{"formula": "rhombohedral KIO3", "sg": "R3m", "xc": "revPBE", "remark": "it relaxed far from the starting structure", "enthalpy of formation [eV atom⁻¹]": -0.79, "expt.": "KIO3 (P1): formation enthalpy -508.4 kJ/mol, or -1.054 eV/atom (298 K)"}
{"formula": "scheelite-type sodium periodate", "sg": "I4₁/a", "xc": "r²SCAN+rVV10", "E_coh [eV atom⁻¹]": 3.08}